Calculated properties

crystal & system & method & remark & bond length d(O-Si) [angstrom] & length of the O-Mo bond to the adsorbed species [angstrom] \\
\hline
amorphous SiO$_2$ with a surface OH density of 4.1 nm⁻² & surface O atom (bonded to Si, and to Mo of the adsorbate; 0.5 Å below the adsorbate-free surface's top heavy atom; one of 2 alike) beside the adsorbed product of the step O-H* + O-MoOCl3* → (O)2MoOCl2* + HCl (earlier: MoOCl4 binds at O-H and loses Cl as HCl), adsorbed at a surface density of 0.69 × 10¹⁴ per cm² & r2SCAN+rVV10 & one small patch, and a learned potential made the glass; the surface is metastable, as it has a lower form; the product may have lower forms & 1.63 & 1.87 \\